Computed values

At the RPBE//rev-vdW-DF2 level, SiHOC(CH3)(CHC(CH3)(O))* on Rh(100) (remark: the same calculation in rev-vdW-DF2 missed its lab check; some starts fell apart, so it may be short-lived) shows a formation energy (against CH4(g), H2O(g), SiH4(g) and H2(g)) of 4.62 eV.
At the r²SCAN on HSE06 geometries level, Os_Si in 4H-SiC (4H polytype, charge +1, spin 1/2, on the quasi-cubic site of Si, about Cs symmetry, nucleus: Si with 4 C at 1.88 to 1.90 Å, 3.15 Å from the atom with the most spin) (remark: the isotropic part lacks core polarization) shows an isotropic ²⁹Si hyperfine coupling a of 5.31 MHz and an axial ²⁹Si hyperfine coupling b (A∥ = a + 2b) of -0.36 MHz.
According to r²SCAN+rVV10, the polar Pca2₁ phase of Hf0.5Zr0.5O2 with 6.25 cat.% Ba and compensating vacancies on 3.12% of O sites (film constrained in plane to the (001) net of the polar phase, biaxially strained by -2%, own lowest-energy orientation, alloy modeled by one Hf15Zr15Ba2O62 SQS) (remark: not checked against measurements) has an energy relative to the polar Pca21 film of -22.2 meV per formula unit.
At the rev-vdW-DF2 level, a bilayer of BiTeBr (Te-Bi-Br from the bottom) sliding from AbC AbC to AbC BcA stacking (stacking sequence read from the bottom up, capital letters denote anions) (remark: not checked against measurements; sensitive to the choice of valence shells) shows an interlayer binding energy (in AbC AbC stacking) of 14.45 meV/Å², a sliding barrier (out of AbC AbC stacking) of 25.35 meV per unit cell, a sliding barrier per area (out of AbC AbC stacking) of 1.599 meV/Å², a sliding barrier (out of AbC BcA stacking) of 15.09 meV per unit cell and a peak interlayer shear stress (out of AbC AbC stacking) of 314 MPa.
At the HSE06 level, the (Ta_Hf–Sc_Hf) defect complex in monoclinic HfO2 (No. 14) (q = +1, S = 1/2, approximately C1 symmetry) shows a net spin on all the Hf atoms of -0.03 electrons, a net spin on all the O atoms of 1.04 electrons, a net spin on all the Sc atoms of -0.01 electrons and a net spin on all the Ta atoms of 0.00 electrons.
At the TASK level, Mo substituting for Si near the interface of amorphous SiO2 on single-layer MoS2 (z = 6.9 Å into a-SiO2 (z = 0 at interface 2), bonding neighbors: 4 O) (remark: one site in one model; one charge is only metastable; includes a wider rearrangement of the stack; the same calculation in HSE06 missed its lab check) shows a transition level above valence band of monolayer MoS2 (0/-1) of 3.40 eV.
At the LDA level, rutile TiO2 with 2 Al_Ti and 1 V_O per 8-f.u. cell ((110) film held at 50% of the full epitaxial strain for an IrO2 substrate, most favorable configuration found, Cm (No. 8), ideal rutile coordinate system with a ≤ b) (remark: not checked against measurements; the film keeps a shear from its dopants' order; undoped rutile TiO2 comes out much too soft; includes local shifts around the defects) shows an ionic polarization from formal charges of 14.3 μC/cm².
According to G0W0@ωB97X-D3(BJ)//ωB97X-D3(BJ), gaseous ZnEt(OiPr) (name: ethyl(isopropoxo)zinc) has a binding energy of occupied level 1 (counted from the highest, with levels of like energy grouped) of 9.5 eV.
According to transition-state theory on ωB97M-V//r²SCAN+rVV10, the etch step (*O)2Si(OH)2 + HF(g) + H2O(g) → (*O)SiF(OH)2 + *OH + H2O(g) (HF breaking the Si-O back bond, with H2O as the proton's relay) on OH-covered amorphous SiO2 (4.1 nm⁻²) (four-coordinate silicon site, initial bond distances to oxygen 1.60, 1.63, 1.64 and 1.64 Å, 1.45 nm² cell) (remark: r2SCAN+rVV10 missed its lab check on barriers; one patch of a glass that a learned potential made; one site of one small amorphous model; the surface is metastable, as it has a lower form) has a log10 of the rate constant of crossing the barrier in s⁻¹ (from the adsorbed state, 25 °C) of -3.0, a log10 of the rate constant of crossing the barrier in s⁻¹ (from the adsorbed state, 250 °C) of 3.1 and a log10 of the rate constant of crossing the barrier in s⁻¹ (from the adsorbed state, 600 °C) of 6.4.
According to r²SCAN+rVV10, a Cl atom (in Cl3Mo; bonded to Mo, and to Ir of the surface; one of 2 alike) of the adsorbed product of the step MoCl4* → MoCl3* + Cl* (earlier: MoCl5 dissociates at its bond to Cl) on Ir(111) (clean surface) (adsorbed at an areal density of 0.98/nm²) (remark: the product may have lower forms) has a bond length Cl-Mo of 2.43 Å, a bond length Cl-Ir (to the surface) of 2.37 Å and a height above the adsorbate-free surface's top heavy atom of 2.4 Å.
According to optB88-vdW//rev-vdW-DF2, the reaction Si2H6* → 2 SiH3* on Ni/Si-terminated NiSi(111) precovered with 1.7 CH2CHCH2 per nm² (1.16 nm² cell) (remark: the same calculation in rev-vdW-DF2 missed its lab check on clean surfaces' barriers; the saddle has no imaginary mode on a rigid slab; the surface itself rearranges; an earlier saddle may be higher) has a reverse activation barrier from the separately adsorbed products of 1.57 eV and an energy of the transition state relative to the gas-phase reactant of -0.34 eV.
At the HSE06 on r²SCAN geometries level, an In atom (bonded to 5 O; 2.72 Å from the defect) at two interstitial H from a split H2 (charge 0; as one H on metal and a hydroxyl; the metals nearest to either H are Zn at 1.6 Å, Zn at 2.4 Å, Zn at 2.5 Å, In at 2.6 Å and In at 2.7 Å) in a-In-Zn-O (cation ratio In:Zn = 1:5) (remark: such values missed their lab check, which had only other elements; a learned potential made the glass; includes a lasting rearrangement of the glass) shows a quadrupole coupling C_Q of ¹¹⁵In of -158 MHz.
At the r²SCAN level, Cu (No. 225) (under uniaxial tension along [211], all other stress components relaxed) shows a transverse strain (along [01-1], at 1% tensile strain) of -0.5 %, a transverse strain (along [01-1], at 2.5% tensile strain) of -1.0 %, a transverse strain (along [01-1], at 5% tensile strain) of -1.8 % and a transverse strain (along [01-1], at 7.5% tensile strain) of -2.4 %.
According to r²SCAN with semicore states, an O atom (bonded to 3 In and 1 Ga at 2.07 to 2.13 Å) in amorphous In-Ga-Zn-O (In:Ga:Zn = 2:3:1) (defect-free quenched configuration #6) (remark: such values missed their lab check; a learned potential made the glass) has a quadrupole coupling C_Q of ¹⁷O of -2.37 MHz.
According to binary-encounter-Bethe (BEB) theory on G0W0 levels//ωB97X-D3(BJ), gaseous SbCl2(NHMe) (name: dichloro(methylamido)antimony) (remark: not checked against measurements) has a total electron-impact ionization cross section at 70 eV of 17.0 Å², a total electron-impact ionization cross section at 100 eV of 16.2 Å², a total electron-impact ionization cross section at 200 eV of 12.4 Å², a total electron-impact ionization cross section at 500 eV of 7.06 Å² and a total electron-impact ionization cross section at 1000 eV of 4.22 Å².
At the CCSD(T)//ωB97X-D3(BJ) level, the gas-phase ion-pair formation e⁻ + Ni(MeCp)F → Ni(MeCp)⁺ + F⁻ + e⁻ (remark: not checked against measurements; a ground state's spin is unsure) shows a thermochemical threshold energy at 0 K of 8.68 eV.